Calculated properties

gas-phase reaction Al(CH3)2Cp → Al(cyclo[CCHCHCHCH])(CH3) + CH4; RPBE//PBE0-D3(BJ) (remark: not checked against measurements); reaction enthalpy at 298 K: 169.6 kJ/mol
gas-phase proton-transfer reaction MoO₂Cl₂ + HI → MoO₂ClI + HCl; PW6B95-D3(BJ)//ωB97X-D3(BJ) (remark: the same calculation in ωB97M-V missed its lab check on transition metals' reaction enthalpies); reaction enthalpy at 298 K: -3.1 kJ/mol